Computed values

formula & symmetry & system & method & remark & result \\
\hline
HCOOH on Cp-precovered Mo(321) (2.4 Cp/nm²) & - & supercell area of 1.67 nm² & rev-vdW-DF2 & the layer has a lower arrangement that the search missed & net Bader charge on the adsorbate -1.09 e; work function change on adsorption 0.07 eV; highest harmonic wavenumber of the adsorbate 3201 cm-1 \\
a-SiO$_{2}$ (4.1 OH/nm²) & - & band of the Si-O stretch of O bonded to Mo and Si (the lower in wavenumber of 2 such; one mode per cell) at the reacting site before the step O-H* + (O)2MoCl3* → (O)3MoCl2* + HCl (earlier: MoCl5 binds at O-H and loses Cl as HCl, then the grafted group loses Cl as HCl to another O-H), 1.5 nm² surface cell & GGA-PBEsol & one small patch, and a learned potential made the glass & mean length of the stretching bonds 1.662 Å \\
GaAlAs$_{2}$ in the P-4m2 structure with 3.12% substitution of As by Si (6.8×10²⁰ cm⁻³) & - & ordered alloy, neutral dopants in a periodic supercell, undoped r2SCAN lattice parameters, without SOC & TASK on r²SCAN geometries & not checked against measurements & energy of the conduction valley at Γ relative to the band edge (undoped host) 0.160 eV; change on doping in the energy of the conduction valley at Γ relative to the band edge 0.012 eV; energy of the conduction valley at 0.94 of the way from Γ to M relative to the band edge (undoped host) 0.352 eV; change on doping in the energy of the conduction valley at 0.94 of the way from Γ to M relative to the band edge -0.024 eV \\
zinc-blende ZnS & F-43m, No. 216 & vacancy–vacancy complex (V$_{S}$–V$_{Zn}$), most favourable atomic arrangement for each defect charge & HSE & not checked against measurements & transition level above the valence band top at a hydrostatic volume change of -1.5% (0/-2) 2.379 eV; transition level above the valence band top at a hydrostatic volume change of +1.5% (0/-2) 2.615 eV; transition level above the valence band top at -2% biaxial strain in the (001) plane in the most favourable orientation (0/-2) 2.315 eV; transition level above the valence band top at +2% biaxial strain in the (001) plane in the most favourable orientation (0/-2) 2.535 eV; transition level above the valence band top at -1% strain under uniaxial stress along [110] in the most favourable orientation (0/-2) 2.419 eV; transition level above the valence band top at +1% strain under uniaxial stress along [110] in the most favourable orientation (0/-2) 2.502 eV \\
H-covered AlN(0001)-2×2 with N adatoms & - & neutral As atom on N's site, cell area 1.00 nm² & r²SCAN+rVV10 & includes a rearrangement of the surface; its k-points omit Γ, so the gap may be too wide & highest occupied level of the slab (with As in the fourth atomic layer, relative to vacuum) -5.44 eV; lowest unoccupied level of the slab (with As in the fourth atomic layer, relative to vacuum) -2.01 eV; highest occupied level of the slab (with As in the sixth atomic layer, relative to vacuum) -5.71 eV; lowest unoccupied level of the slab (with As in the sixth atomic layer, relative to vacuum) -1.98 eV \\
gaseous ZnMe(NC4H8) & - & name: methyl(pyrrolidino)zinc & G0W0@ωB97X-D3(BJ)//ωB97X-D3(BJ) & not checked against measurements & binding energy of occupied level 14 (counted from the highest, with levels of like energy grouped) 16.6 eV; binding energy of occupied level 15 (counted from the highest, with levels of like energy grouped) 16.7 eV; binding energy of occupied level 16 (counted from the highest, with levels of like energy grouped) 16.9 eV; binding energy of occupied level 17 (counted from the highest, with levels of like energy grouped) 18.9 eV; binding energy of occupied level 18 (counted from the highest, with levels of like energy grouped) 18.9 eV; binding energy of occupied level 19 (counted from the highest, with levels of like energy grouped) 21.8 eV \\
clean Co(0001) surface & - & surface Co atom (bonded to 9 Co, and to 2 N of the adsorbate; level with the adsorbate-free surface's top heavy atom) beside intact adsorbed N2O, coverage 1.19 × 10¹⁴ cm⁻² & PBEsol ΔSCF on r²SCAN+rVV10 geometries & its calibration, in a metal, may not carry over; at best metastable, as a reacted form is lower; about the mean of a spin-split line & core-level Co 2p3/2 binding energy (from the Fermi level, calibrated to one measured line) 778.21 eV \\
GaP (F-43m) with Si on 1.56% of the Ga sites (3.9×10²⁰ cm⁻³) & - & periodic array of neutral dopants, at the undoped r2SCAN lattice, no spin-orbit coupling & TASK on r²SCAN geometries & not checked against measurements & number of free electrons per dopant 1 \\